Calculated properties

Neutral Vac$_\text{I}$ in MgHgI$_{2}$ (space group #194) (periodic cell with 32 atoms) was studied in TASK (remark: doubtful: the moment doesn't fit the electron count, so bands are partly filled on this k-mesh), where its maximum spin magnetic moment on a single atom equals 0.027 μ_B.